At the DFT (PBEsol) level, the Hf_Pb defect in pyrite-type lead dioxide (1 in 8) shows a computed HOMO-LUMO gap of 0.000 eV.
According to DFT (PBEsol), the (110) surface plane of NiPd₅ in P4/mmm, tetragonal (5.8 Å film) has a surface energy of 1.98 J/m^2.
At the SevenNet-0 (machine-learned potential) level, Cd₂Se₃TeZn₂ in R3m, rhombohedral shows a G_VRH of 15.18 GPa, an E_Hill of 40.98 GPa, a C11 of 68.87 GPa, a C12 of 34.92 GPa, a C13 of 31.74 GPa and a C33 of 75.78 GPa.
According to r²SCAN+SOC, the (101) surface plane of CuNb₂ in I4/mcm, tetragonal (5.7 Å film) has a mean density of states in a window of roughly ±0.2 eV centred on EF of 1.121 states/eV per atom.
At the r2SCAN meta-GGA level, the (101̄0) surface plane of In₂Rh in P6̄2m, hexagonal (6.4 Å film) shows an average nearest-neighbor distance ⟨dNN⟩ of 2.703 Å, a vertical distance between the film's topmost and bottommost nuclei of 5.112 Å and a smallest interatomic separation of 2.684 Å.
According to DFT-LDA, the (100) surface plane of Al₅P₃Sb₂ in Imm2, orthorhombic (4.1 Å film) has an ionization potential of 5.83 eV.
At the r²SCAN+D3(BJ)-ATM level, the neutral V_La defect in a sheet of ILaTl (24-atom cell) (remark: doubtful) shows a net spin magnetization integrated over the cell of 1 Bohr magnetons and a maximum spin magnetic moment on a single atom of 0.121 Bohr magnetons.
According to r²SCAN+D3(BJ)-ATM, the (010) surface plane of Cd₂Mg₂S₃Se in Cm, monoclinic (4.1 Å film) has an ionization potential of 6.54 eV.
According to HISS, Sn₂Te₅ in C2/m, monoclinic has a computed bandgap energy of 1.09 eV.
According to HSE06 hybrid DFT, the Ge_O defect in powellite (calcium molybdate) (1 in 16) has a unit-cell edge length c of 11.59 Å, an avg. dopant–NN distance of 2.009 Å and a per-atom volume change ΔV/V0 of 16.86 %.
At the optB88-vdW level, the (001) surface of MgHf2O5 in Cmcm (15.5 Å film) shows a computed bandgap energy of 3.86 eV.
According to MVS, a (001)-oriented slab of Cu₄La₃Pt₂ (about 8 Å thick ({10-11} on the underlying hexagonal axes), with Ni for the outermost Cu) has a vacuum work function of 2.81 eV.